Q: What does DD-r2SCAN give for a Ga–H defect pair (Ga(As)–Hᵢ) in zinc-blende gallium monoarsenide (ground-state configuration in each charge state)?
A: The Ω_rel at q = 0 is 11.4 Å3, the min. slope of formation energy vs. (001) biaxial tensile strain across orientational variants of the defect, charge 0 is -66 meV/%, the upper bound over defect orientations of the formation energy change per unit tensile biaxial strain in the (001) plane, defect charge 0 is -58 meV/%, the minimum ∂E_form/∂ε over orientations, uniaxial tension along [110] with lateral relaxation, charge state 0 is -55 meV/% and the strain derivative of the defect formation energy for uniaxial stress along [110] (tensile strain positive), charge state 0, maximum over defect orientations is -5 meV/%.